{"formula": "Au2Ag7", "sg": "P-31m", "xc": "r2SCAN meta-GGA", "unit-cell parameter a [Å]": 5.038, "lattice parameter c [Å]": 7.083}
{"formula": "Cd₃Tl₂Sb₃", "sg": "P1̄, #2", "case": "Pb at the Sb position (PbSb) (next to 3 Cd and 1 Sb), 1 in 12", "xc": "DFT (PBEsol)", "unit-cell parameter a [Å]": 4.831, "b [Å]": 8.915, "lattice parameter c [Å]": 11.96, "⟨d_NN⟩ (dopant site, 4-fold coordination) [Å]": 2.927, "volumetric strain based on volume per atom [%]": 0.517}
{"formula": "Ba5CrN5", "sg": "C2/m", "case": "La substituting for Ba (site 2 of 4), 1 in 20", "xc": "r2SCAN meta-GGA", "unit-cell parameter a [Å]": 10.49, "b [Å]": 11.64, "lattice parameter c [Å]": 9.536, "⟨d_NN⟩ (dopant site, 7-fold coordination) [Å]": 2.781, "volumetric strain based on volume per atom [%]": -0.985}
{"formula": "MgGeP₂ (magnesium germanium phosphide)", "sg": "I4̄2d, #122", "xc": "HSE06 hybrid DFT", "unit-cell parameter a [Å]": 5.762, "lattice parameter c [Å]": 10.62}